Computed values

formula, space group, case, functional, result, experiment
sodium scandium chloride Na2ScCl5, P4/mmm, -, DFT (r2SCAN), theoretical smallest direct gap 3.659 eV, -
antiferrodistortive SrTiO3, -, -, DFT (LDA), formation energy per atom -3.60 eV/atom, SrTiO3 (Pm-3m): formation enthalpy = -398.9 kcal/mol
ordered KBeAs0.25P0.75, Imm2, -, hybrid DFT (HSE06), theoretical smallest direct gap 1.640 eV, -
ordered ZnSe0.5Te0.5, P-4m2, "+1.5% uniaxial strain along [001], other dimensions held", hybrid DFT (HSE06), theoretical smallest direct gap 1.894 eV, "unstrained ZnSe0.5Te0.5 (alloy, F-43m): band gap = 2.12 eV"